Within r2SCAN + T-matrix and Boltzmann transport, Zn incorporated on the Si sublattice (Zn_Si) in β-silicon nitride (space group P6_3/m, No. 176) (neutral defect with 2 unpaired electrons, concentration 1 × 10²⁰ cm⁻³) (remark: this method missed its lab check; leaves out scattering by the defect's spin or reorientation; this method makes the pure crystal's conductivity far too high; the force constants are rough; sensitive to a small gap between the defect's levels) is found to have a mean phonon-defect scattering rate from the force-constant change alone (2 THz) of 2.2 ns⁻¹, a mean phonon-defect scattering rate from the force-constant change alone (3 THz) of 28 ns⁻¹, a mean phonon-defect scattering rate from the force-constant change alone (4 THz) of 37 ns⁻¹, a mean phonon-defect scattering rate from the force-constant change alone (6 THz) of 230 ns⁻¹, a mean phonon-defect scattering rate from the force-constant change alone (8 THz) of 210 ns⁻¹ and a mean phonon-defect scattering rate from the force-constant change alone (12 THz) of 150 ns⁻¹.
W incorporated on the Ga sublattice (W_Ga) in monoclinic gallium oxide (octahedral Ga site, charge state +2, 1 unpaired electron, no phonon–free-carrier scattering, 1×10²⁰ cm⁻³) was studied in HSE06 (partly with r2SCAN force constants) + T-matrix and Boltzmann transport (remark: the same calculation in r2SCAN missed its lab check on dopants that give free carriers; the defect's scattering is probably a little low; leaves out scattering by the defect's spin or reorientation; the longest shear waves are probably too slow), where its mean phonon-defect scattering rate from the force-constant change alone (1 THz) equals 0.26 ns⁻¹.
Substitutional Nb (Nb_Ge) in Ge (germanium) (1E20 defects/cm3 of charge +1, Nb shifted off its lattice site (interstitial-like, adjacent vacancy), phonon scattering by carriers not included) was studied in PBEsol (partly with r2SCAN force constants) + T-matrix and Boltzmann transport (remark: the same calculation in r2SCAN missed its lab check on dopants that give free carriers; rough, as its electronic state depends on the k-points; the host's gap nearly or wholly closes in this functional; rough, as an atom is too loosely held to be harmonic; the force constants are rough; sensitive to a small gap between the defect's levels), where its mean phonon-defect scattering rate from the force-constant change alone (0.5 THz) equals 0.30 ns⁻¹, its mean phonon-defect scattering rate from the force-constant change alone (1 THz) equals 150 ns⁻¹, its mean phonon-defect scattering rate from the force-constant change alone (1.5 THz) equals 55 ns⁻¹, its mean phonon-defect scattering rate from the force-constant change alone (2 THz) equals 110 ns⁻¹, its mean phonon-defect scattering rate from the force-constant change alone (3 THz) equals 150 ns⁻¹ and its mean phonon-defect scattering rate from the force-constant change alone (4 THz) equals 240 ns⁻¹.
Within HSE06 (partly with r2SCAN force constants) + T-matrix and Boltzmann transport, Cu incorporated on the Si sublattice (Cu_Si) in 3C-silicon carbide (space group F-43m, No. 216) (defect conc. 1E20/cm3, q = -1, 2 unpaired e⁻, excl. free-carrier scattering) (remark: the same calculation in r2SCAN missed its lab check on dopants that give free carriers; the defect's scattering is probably a little low; leaves out scattering by the defect's spin or reorientation; rough, as its electronic state depends on the k-points) is found to have a mean phonon-defect scattering rate from the force-constant change alone (2 THz) of 7.3 ns⁻¹, a mean phonon-defect scattering rate from the force-constant change alone (3 THz) of 86 ns⁻¹, a mean phonon-defect scattering rate from the force-constant change alone (4 THz) of 570 ns⁻¹, a mean phonon-defect scattering rate from the force-constant change alone (6 THz) of 180 ns⁻¹, a mean phonon-defect scattering rate from the force-constant change alone (8 THz) of 170 ns⁻¹ and a mean phonon-defect scattering rate from the force-constant change alone (12 THz) of 110 ns⁻¹.
Ta on Al's site in wurtzite AlN (space group P63mc) (charge +1, 1 unpaired electron, no free-carrier scattering, 1e20 defects/cm³) was studied in PBEsol (partly with r2SCAN force constants) + T-matrix and Boltzmann transport (remark: the same calculation in r2SCAN missed its lab check on dopants that give free carriers; the defect's scattering is probably a little low; leaves out scattering by the defect's spin or reorientation; from a small supercell, whose images affect the defect strongly; the force constants are rough; sensitive to a small gap between the defect's levels), where its mean phonon-defect scattering rate from the force-constant change alone (2 THz) equals 1.2 ns⁻¹, its mean phonon-defect scattering rate from the force-constant change alone (3 THz) equals 8.2 ns⁻¹, its mean phonon-defect scattering rate from the force-constant change alone (4 THz) equals 50 ns⁻¹, its mean phonon-defect scattering rate from the force-constant change alone (6 THz) equals 140 ns⁻¹, its mean phonon-defect scattering rate from the force-constant change alone (8 THz) equals 81 ns⁻¹ and its mean phonon-defect scattering rate from the force-constant change alone (12 THz) equals 67 ns⁻¹.
Within r2SCAN + T-matrix and Boltzmann transport, Mg incorporated on the Si sublattice (Mg_Si) in zincblende Ge0.5Si0.5 (chemically ordered model, uncharged defects at 1E20/cm³, 2 unpaired e⁻ per defect) (remark: this method missed its lab check; leaves out scattering by the defect's spin or reorientation; the change in the bonds probably reaches beyond the atoms calculated; rough, as its electronic state depends on the k-points; the real, disordered material conducts heat much less well; sensitive to a small gap between the defect's levels) is found to have a mean phonon-defect scattering rate from the force-constant change alone (0.5 THz) of 0.048 ns⁻¹, a mean phonon-defect scattering rate from the force-constant change alone (1 THz) of 0.86 ns⁻¹, a mean phonon-defect scattering rate from the force-constant change alone (1.5 THz) of 6.2 ns⁻¹, a mean phonon-defect scattering rate from the force-constant change alone (2 THz) of 120 ns⁻¹, a mean phonon-defect scattering rate from the force-constant change alone (3 THz) of 100 ns⁻¹ and a mean phonon-defect scattering rate from the force-constant change alone (4 THz) of 83 ns⁻¹.
As on Zn's site in zinc-blende ZnSe (space group F-43m) (charge +1, no free-carrier scattering, 1e20 defects/cm³) was studied in HSE06 (partly with r2SCAN force constants) + T-matrix and Boltzmann transport (remark: the same calculation in r2SCAN missed its lab check on dopants that give free carriers; the defect's scattering is probably a little low; from a small supercell, whose images affect the defect strongly), where its mean phonon-defect scattering rate from the force-constant change alone (0.5 THz) equals 0.62 ns⁻¹, its mean phonon-defect scattering rate from the force-constant change alone (1 THz) equals 26 ns⁻¹, its mean phonon-defect scattering rate from the force-constant change alone (1.5 THz) equals 130 ns⁻¹, its mean phonon-defect scattering rate from the force-constant change alone (2 THz) equals 52 ns⁻¹ and its mean phonon-defect scattering rate from the force-constant change alone (3 THz) equals 26 ns⁻¹.
La incorporated on the Al sublattice (La_Al) in zincblende aluminum phosphide (neutral, defect concentration 1 × 10²⁰ cm⁻³) was studied in HSE06 (partly with r2SCAN force constants) + T-matrix and Boltzmann transport (remark: the same calculation in r2SCAN missed its lab check; from a small supercell, whose images affect the defect strongly), where its mean phonon-defect scattering rate from the force-constant change alone (1 THz) equals 1.6 ns⁻¹, its mean phonon-defect scattering rate from the force-constant change alone (1.5 THz) equals 19 ns⁻¹, its mean phonon-defect scattering rate from the force-constant change alone (2 THz) equals 500 ns⁻¹, its mean phonon-defect scattering rate from the force-constant change alone (3 THz) equals 90 ns⁻¹, its mean phonon-defect scattering rate from the force-constant change alone (4 THz) equals 100 ns⁻¹ and its mean phonon-defect scattering rate from the force-constant change alone (6 THz) equals 63 ns⁻¹.
Within r2SCAN + T-matrix and Boltzmann transport, Li incorporated on the In sublattice (Li_In) in ZnInGaO4 (indium gallium zinc oxide) (space group R3m, No. 160) (ordered model, q = -2, n_def = 1×10²⁰ cm⁻³, without phonon-carrier scattering) (remark: this method missed its lab check on dopants that give free carriers; the defect's scattering is probably a little low; the real, disordered material conducts heat much less well; rough, as an atom is too loosely held to be harmonic) is found to have a mean phonon-defect scattering rate from the force-constant change alone (0.5 THz) of 0.068 ns⁻¹.
Within HSE06 (partly with r2SCAN force constants) + T-matrix and Boltzmann transport, As incorporated on the In sublattice (As_In) in InP (indium phosphide) (net charge +1, 1 unpaired e⁻, 1E20 defects/cc, free-carrier scattering omitted) (remark: the same calculation in r2SCAN missed its lab check on dopants that give free carriers; the defect's scattering is probably a little low; leaves out scattering by the defect's spin or reorientation; from a small supercell, whose images affect the defect strongly) is found to have a mean phonon-defect scattering rate from the force-constant change alone (0.5 THz) of 0.25 ns⁻¹, a mean phonon-defect scattering rate from the force-constant change alone (1 THz) of 6.7 ns⁻¹, a mean phonon-defect scattering rate from the force-constant change alone (1.5 THz) of 67 ns⁻¹, a mean phonon-defect scattering rate from the force-constant change alone (2 THz) of 46 ns⁻¹ and a mean phonon-defect scattering rate from the force-constant change alone (3 THz) of 31 ns⁻¹.
Within PBEsol (partly with r2SCAN force constants) + T-matrix and Boltzmann transport, Zn in an interstitial position (Zn_i) in cubic boron nitride (neutral, defect concentration 1 × 10²⁰ cm⁻³) (remark: the same calculation in r2SCAN missed its lab check; from a small supercell, whose images affect the defect strongly) is found to have a mean phonon-defect scattering rate from the force-constant change alone (3 THz) of 3.8 ns⁻¹, a mean phonon-defect scattering rate from the force-constant change alone (4 THz) of 22 ns⁻¹, a mean phonon-defect scattering rate from the force-constant change alone (6 THz) of 380 ns⁻¹, a mean phonon-defect scattering rate from the force-constant change alone (8 THz) of 110 ns⁻¹, a mean phonon-defect scattering rate from the force-constant change alone (12 THz) of 200 ns⁻¹ and a mean phonon-defect scattering rate from the force-constant change alone (16 THz) of 210 ns⁻¹.
Within r2SCAN + T-matrix and Boltzmann transport, Cu in an interstitial position (Cu_i) in C (carbon) (space group Fd-3m, No. 227) (net charge -2, 1 unpaired e⁻, 1E20 defects/cc, free-carrier scattering omitted) (remark: this method missed its lab check on dopants that give free carriers; leaves out scattering by the defect's spin or reorientation) is found to have a mean phonon-defect scattering rate from the force-constant change alone (4 THz) of 1.8 ns⁻¹, a mean phonon-defect scattering rate from the force-constant change alone (6 THz) of 12 ns⁻¹, a mean phonon-defect scattering rate from the force-constant change alone (8 THz) of 51 ns⁻¹, a mean phonon-defect scattering rate from the force-constant change alone (12 THz) of 200 ns⁻¹, a mean phonon-defect scattering rate from the force-constant change alone (16 THz) of 260 ns⁻¹ and a mean phonon-defect scattering rate from the force-constant change alone (24 THz) of 200 ns⁻¹.
Within r2SCAN + T-matrix and Boltzmann transport, H in an interstitial position (H_i) in AlSb (aluminum antimonide) (defect charge +1, concentration 1e20 cm⁻³, carrier-phonon scattering not included) (remark: this method missed its lab check on dopants that give free carriers; the defect's scattering is probably a little low; rough, as an atom is too loosely held to be harmonic) is found to have a mean phonon-defect scattering rate from the force-constant change alone (0.5 THz) of 0.020 ns⁻¹, a mean phonon-defect scattering rate from the force-constant change alone (1 THz) of 0.46 ns⁻¹, a mean phonon-defect scattering rate from the force-constant change alone (1.5 THz) of 32 ns⁻¹, a mean phonon-defect scattering rate from the force-constant change alone (2 THz) of 38 ns⁻¹ and a mean phonon-defect scattering rate from the force-constant change alone (3 THz) of 16 ns⁻¹.
Ni in an interstitial position (Ni_i) in c-indium oxide (defect charge +4, concentration 1e20 cm⁻³, carrier-phonon scattering not included) was studied in r2SCAN + T-matrix and Boltzmann transport (remark: this method missed its lab check on dopants that give free carriers; the defect's scattering is probably a little low), where its mean phonon-defect scattering rate from the force-constant change alone (0.5 THz) equals 0.55 ns⁻¹, its mean phonon-defect scattering rate from the force-constant change alone (1 THz) equals 8.8 ns⁻¹, its mean phonon-defect scattering rate from the force-constant change alone (1.5 THz) equals 46 ns⁻¹, its mean phonon-defect scattering rate from the force-constant change alone (2 THz) equals 180 ns⁻¹, its mean phonon-defect scattering rate from the force-constant change alone (3 THz) equals 180 ns⁻¹ and its mean phonon-defect scattering rate from the force-constant change alone (4 THz) equals 200 ns⁻¹.
Within PBEsol (partly with r2SCAN force constants) + T-matrix and Boltzmann transport, P in an interstitial position (P_i) in monoclinic hafnium oxide (space group P2_1/c, No. 14) (defect charge +3, concentration 1e20 cm⁻³, carrier-phonon scattering not included) (remark: the same calculation in r2SCAN missed its lab check on dopants that give free carriers; the defect's scattering is probably a little low; the host's anharmonic force constants fit less well than usual) is found to have a mean phonon-defect scattering rate from the force-constant change alone (1.5 THz) of 7.3 ns⁻¹, a mean phonon-defect scattering rate from the force-constant change alone (2 THz) of 26 ns⁻¹, a mean phonon-defect scattering rate from the force-constant change alone (3 THz) of 110 ns⁻¹, a mean phonon-defect scattering rate from the force-constant change alone (4 THz) of 140 ns⁻¹, a mean phonon-defect scattering rate from the force-constant change alone (6 THz) of 160 ns⁻¹ and a mean phonon-defect scattering rate from the force-constant change alone (8 THz) of 190 ns⁻¹.
Interstitial P in MgO (space group Fm-3m) (charge -1, no free-carrier scattering, 1e20 defects/cm³) was studied in PBEsol (partly with r2SCAN force constants) + T-matrix and Boltzmann transport (remark: the same calculation in r2SCAN missed its lab check on dopants that give free carriers; the defect's scattering is probably a little low), where its mean phonon-defect scattering rate from the force-constant change alone (2 THz) equals 14 ns⁻¹, its mean phonon-defect scattering rate from the force-constant change alone (3 THz) equals 120 ns⁻¹, its mean phonon-defect scattering rate from the force-constant change alone (4 THz) equals 440 ns⁻¹, its mean phonon-defect scattering rate from the force-constant change alone (6 THz) equals 420 ns⁻¹, its mean phonon-defect scattering rate from the force-constant change alone (8 THz) equals 230 ns⁻¹ and its mean phonon-defect scattering rate from the force-constant change alone (12 THz) equals 330 ns⁻¹.
Ta incorporated on the Al sublattice (Ta_Al) in sapphire (alumina) (neutral defect with 2 unpaired electrons, concentration 1 × 10²⁰ cm⁻³) was studied in r2SCAN + T-matrix and Boltzmann transport (remark: this method missed its lab check; leaves out scattering by the defect's spin or reorientation), where its mean phonon-defect scattering rate from the force-constant change alone (2 THz) equals 2.9 ns⁻¹, its mean phonon-defect scattering rate from the force-constant change alone (3 THz) equals 19 ns⁻¹, its mean phonon-defect scattering rate from the force-constant change alone (4 THz) equals 74 ns⁻¹, its mean phonon-defect scattering rate from the force-constant change alone (6 THz) equals 180 ns⁻¹, its mean phonon-defect scattering rate from the force-constant change alone (8 THz) equals 120 ns⁻¹ and its mean phonon-defect scattering rate from the force-constant change alone (12 THz) equals 140 ns⁻¹.